Calculated properties

Task: estimate the rVV10 result for triclinic SbPbF₇ (space group No. 2) (pressure: 2 GPa).
Answer: volume per atom 14 Å³ per atom